Simulation summary

## BaMgPF in P4/nmm
r2SCAN results
volume: 22.2 Å³/atom